Computed values

tetradymite-type Bi₂Te₂Se, +1.5% [11̄00] uniaxial strain by rVV10 → E(ε) − E(0) 1.180 meV/atom, σ (uniaxial, tension positive) 0.738 GPa